Calculated properties

tetragonal HfSnSi₂O₈ (I-4m2), Al_{Si} defect (site 1 of 2), 1 in 6
functional: DFT-PBE
remark: doubtful: it includes the strain energy of another functional's geometry
substitutional energy: 2.2 eV

orthorhombic ordered Ta₀.₅Nb₀.₅As₀.₅P₀.₅ (Imm2), Ge_{As} defect, 1 in 9
functional: PET-OMAD-S (machine-learned potential)
substitutional energy: 0.7 eV

cubic Ac₂ZnPb (Fm-3m), Sr_{Ac} defect, 1 in 16
functional: DFT-PBEsol
substitutional energy: -0.1 eV

HfTaSe4 (P-3m1), As substituting for Se (next to 3 Hf), 1 in 16
functional: r²SCAN+rVV10
remark: doubtful: it includes the strain energy of another functional's geometry
substitutional energy: 2.0 eV

orthorhombic TiNbS₄ (Cmmm), P_{S} defect (next to 2 Nb and 1 Ti), 1 in 16
functional: PET-OMat-S (machine-learned potential)
substitutional energy: 1.2 eV

rhombohedral calcium dichloride (CaCl₂) (R-3m), S_{Cl} defect, 1 in 32
functional: PBE+D3(BJ)
substitutional energy: 3.5 eV

monoclinic PtPdGeSi (Pm), Au_{Pt} defect (site 2 of 2), 1 in 8
functional: DFT-PBEsol
substitutional energy: 1.5 eV

GeBiSbTe4 (R3m), Ga substituting for Ge, 1 in 4
functional: DFT (LDA)
remark: doubtful: it includes the strain energy of another functional's geometry
substitutional energy: -0.2 eV

rhombohedral ScInAl₂O₆ (R3), Ge_{Al} defect (site 1 of 2), 1 in 8
functional: DFT-PBE
substitutional energy: 5.5 eV

monoclinic ordered WGe₀.₇₅Si₁.₂₅ (Cm), Mo_{W} defect (site 2 of 4), 1 in 12
functional: DFT-PBE
remark: doubtful: it includes the strain energy of another functional's geometry
substitutional energy: -0.6 eV

trigonal In₂AlAs₂Sb (P3m1), Te_{Sb} defect, under -1.6% of biaxial strain in the (0001) plane (on the ordered crystal's own axes), 1 in 4
functional: DFT-PBEsol
remark: doubtful
substitutional energy: -0.1 eV

alpha-trisilicon tetranitride (P31c), S_{N} defect (site 4 of 4), 1 in 16
functional: DFT-PBE
substitutional energy: 4.8 eV

cubic ordered Rb₀.₇₅Cs₀.₂₅Cl₀.₇₅I₀.₂₅ (Pm-3m), Se_{I} defect, 1 in 4
functional: DFT-PBE
substitutional energy: 2.4 eV

triclinic ordered SnS₀.₇₅Se₁.₂₅ (P1), Bi_{Sn} defect (site 3 of 4), 1 in 8
functional: r²SCAN+D3(BJ)
substitutional energy: 1.2 eV

cubic SrTiO3 (Pm-3m), Nb substituting for Ti, 1 in 8
functional: WC
remark: doubtful: it includes the strain energy of another functional's geometry
substitutional energy: 1.4 eV

hexagonal ordered Ta₀.₅Nb₀.₅N (P-6m2), S_{N} defect, 1 in 24
functional: DFT-PBEsol
substitutional energy: 3.5 eV

Ga5P2As3 (R3m), Bi substituting for As (site 2 of 3), 1 in 12
functional: SevenNet-0 (machine-learned potential)
substitutional energy: 1.1 eV

rhombohedral GST-124 (GeSb₂Te₄) (R-3m), Sn_{Ge} defect, 1 in 4
functional: DFT-PBEsol
substitutional energy: -0.4 eV

orthorhombic TaMo₂ReS₈ (Pmm2), Br_{S} defect (next to 1 Mo and 2 Ta), 1 in 16
functional: r²SCAN+D3(BJ)
substitutional energy: 0.1 eV

trigonal Mg₆S₅Se (P3m1), Sb_{Se} defect, 1 in 4
functional: PET-OMat-S (machine-learned potential)
substitutional energy: 3.4 eV

tetragonal HfTi₂N₃ (I4/mmm), O_{N} defect (next to 4 Hf and 2 Ti), 1 in 15
functional: DFT-PBE
remark: doubtful: it includes the strain energy of another functional's geometry
substitutional energy: -1.3 eV

NaPt3B (P6/mmm), Ga substituting for Pt, 1 in 18
functional: DFT-r2SCAN
substitutional energy: 0.3 eV

tetragonal AgCuGa₂Se₄ (I-4), Zn_{Ag} defect, 1 in 4
functional: DFT-PBE
substitutional energy: 0.0 eV

monoclinic Sc₄In₃N₇ (C2/m), C_{N} defect (site 3 of 4), 1 in 14
functional: SevenNet-0 (machine-learned potential)
substitutional energy: 2.2 eV